Computed values

non-crystalline In-Zn oxide of metal composition In:Zn = 1:1, In atom (with a share of the trapped electrons; neighbours O at 2.14, 2.14, 2.22 and 2.52 Å; nearest metal Zn at 2.61 Å; 2.33 Å from the defect) at an O vacancy holding one H (charge -1; as H on metal; the missing O was bonded to 3 In; nearest metals In at 2.1 Å, In at 2.2 Å, In at 2.3 Å, Zn at 3.1 Å and Zn at 3.2 Å) by r2SCAN ΔSCF (remark: not checked against measurements; a learned potential made the glass; it may ionize in a larger cell; metals trap two of the electrons, and in HSE06 such forms are almost never as stable as charge +1; without the cell's charged background, about 0.2 eV higher per unit of positive charge) → core-level In 3d binding-energy shift (relative to its element's mean in the defect-free film) -0.51 eV
non-crystalline In-Zn oxide of metal composition In:Zn = 1:2, In atom (neighbours O at 2.13, 2.15, 2.17, 2.19 and 2.46 Å; H at 1.84 Å; nearest metal In at 2.98 Å; 1.84 Å from the defect) at an O vacancy holding one H (charge +1; as H on metal; the missing O was bonded to 3 In and 2 Zn; nearest metals Zn at 1.9 Å, In at 2.1 Å, In at 2.5 Å, In at 2.7 Å and Zn at 2.7 Å) by LAK ΔSCF on r2SCAN geometries (remark: not checked against measurements; a learned potential made the glass; without the cell's charged background, about 0.2 eV higher per unit of positive charge) → core-level In 3d binding-energy shift (relative to its element's mean in the defect-free film) -0.14 eV
amorphous In-Ga-Zn-O (In:Ga:Zn = 2:3:1), In atom (with a share of the trapped electrons; neighbours O at 2.12, 2.12, 2.13 and 2.16 Å; nearest metal Ga at 3.07 Å; 2.04 Å from the defect) at an O vacancy (charge 0; the missing O was bonded to 2 In and 2 Ga; nearest metals Ga at 1.6 Å, In at 2.0 Å, In at 2.2 Å, Ga at 2.2 Å and Zn at 3.5 Å) by LAK ΔSCF on r2SCAN geometries (remark: not checked against measurements; a learned potential made the glass) → core-level In 3d binding-energy shift (relative to its element's mean in the defect-free film) -0.22 eV
non-crystalline In-Ga oxide of metal composition In:Ga = 1:1, In atom (with a share of the trapped electrons; neighbours O at 2.24, 2.25, 2.29, 2.31 and 2.61 Å; nearest metal Ga at 3.15 Å; 1.74 Å from the defect) at an O vacancy (charge 0; the missing O was bonded to 3 In and 1 Ga; nearest metals In at 1.7 Å, In at 2.0 Å, In at 2.4 Å, Ga at 2.4 Å and Ga at 3.4 Å) by HSE06 ΔSCF on r2SCAN geometries (remark: not checked against measurements; a learned potential made the glass) → core-level In 3d binding-energy shift (relative to its element's mean in the defect-free film) -0.72 eV
amorphous In-Ga oxide (In:Ga = 2:1), In atom (with a share of the trapped electrons; neighbours O at 2.15, 2.28, 2.38 and 2.41 Å; nearest metal In at 3.02 Å; 3.02 Å from the defect) at interstitial H (charge -1; as a hydroxyl; nearest metals In at 2.8 Å, In at 2.8 Å, In at 3.0 Å, In at 3.0 Å and In at 3.2 Å) by HSE06 ΔSCF on r2SCAN geometries (remark: not checked against measurements; a learned potential made the glass; metals trap two of the electrons, and in HSE06 such forms are almost never as stable as charge +1; includes a lasting rearrangement of the glass; without the cell's charged background, about 0.2 eV higher per unit of positive charge) → core-level In 3d binding-energy shift (relative to its element's mean in the defect-free film) -0.43 eV